K6CuSi2O8 (space group P-1), substitutional F impurity at the O site (F_O) (site 4 of 4), 1 of 16 replaced / GGA-PBEsol / total spin moment ms of the cell 1 μB / largest atomic spin magnetic moment 0.540 μB
CuPN2 (space group I-42d), Ru substituting for Cu, 25% Ru / PBEsol+SOC / total spin moment ms of the cell 0.990 μB / largest atomic spin magnetic moment 0.689 μB / largest magnitude of the atomic orbital moment μL 0.049 μB